DFT results

6.25 cat% La-doped polar orthorhombic ZrO₂ (Pca21) with charge-compensating vacancies on 1.56% of the oxygen sites and dopants sequentially filling neighboring cation layers perpendicular to the c axis, stress-free, Zr30La2O63 cell / r2SCAN+rVV10 / mean La charge state from Bader partitioning, positive for electron loss: 2.13 e / mean Zr charge state from Bader partitioning, positive for electron loss: 2.69 e / mean O charge state from Bader partitioning, positive for electron loss: -1.35 e
tetragonal ZrO₂ in P42/nmc with La at 6.25% and Y at 6.25% of the cation sites and O vacancies at 3.12% of the O sites for charge neutrality, stress-free, one quasi-random Zr28La2Y2O62 cell / r2SCAN+rVV10 / mean La charge state from Bader partitioning, positive for electron loss: 2.15 e / mean Zr charge state from Bader partitioning, positive for electron loss: 2.69 e / mean Y charge state from Bader partitioning, positive for electron loss: 2.26 e / mean O charge state from Bader partitioning, positive for electron loss: -1.36 e
La-substituted Pbca Hf₀.₅Zr₀.₅O₂ (antipolar orthorhombic), La/(all cations) = 6.25%, compensating O vacancy site fraction = 1.56%, clamped to the polar phase's (001) plane at -3% biaxial strain, in its own lowest orientation, one quasi-random Hf15Zr15La2O63 cell / r2SCAN+rVV10 / mean La charge state from Bader partitioning, positive for electron loss: 2.13 e / mean Hf charge state from Bader partitioning, positive for electron loss: 2.72 e / mean Zr charge state from Bader partitioning, positive for electron loss: 2.68 e / mean O charge state from Bader partitioning, positive for electron loss: -1.35 e
La,Nb co-doped antipolar orthorhombic Pbca ZrO₂ with 12.5% La and 12.5% Nb on the cation sites, stress-free, one quasi-random Zr24La4Nb4O64 cell / r2SCAN+rVV10 / mean La charge state from Bader partitioning, positive for electron loss: 2.14 e / mean Zr charge state from Bader partitioning, positive for electron loss: 2.69 e / mean Nb charge state from Bader partitioning, positive for electron loss: 2.86 e / mean O charge state from Bader partitioning, positive for electron loss: -1.32 e